Computed values

At the HSE06 ΔSCF on r2SCAN+rVV10 geometries level, a surface Ge atom (bonded to 3 Ge, and to Cl of the adsorbate; 0.5 Å below the adsorbate-free surface's top heavy atom) beside reacted SiHCl3 (split into Cl2HSi (on Ge) and Cl (on Ge)) on bare Ge(100), with buckled dimers (p(2×2)) (coverage 0.78 per nm²) (remark: its lab check passed, but had no case like this; a 3p hole stands in for the 3d one; other products may be lower) shows an E_B(Ge 3d5/2) (adsorbate-free surface E_vac = 0, calibrated to one experimental line) of 34.35 eV and a Ge 3d5/2 binding energy shift relative to the substrate peak of 0.53 eV.